First-principles data

r2SCAN gives Al2BeY2O7 [No. 113] a volume of 11.5 Å³/atom.
r2SCAN+rVV10 predicts that Hf2Ge2SbTe [No. 129] has a formation energy of -0.67 eV/atom.